Simulation summary

[r²SCAN] In solute at the Σ9(114)[1-10] STGB in bcc Mo, one solute atom per 0.84 nm² (remark: this method missed its lab check): energy change on moving the solute from a substitutional site in bulk Mo to the most stable segregation site = -1.45 eV